Calculated properties

zinc-blende indium phosphide, +2% biaxial (111) strain at constant perpendicular cell length / HSE06@PBE / computed band gap: 0.99 eV; vs experiment: unstrained InP (F-43m): band gap = 1.34 eV (298 K)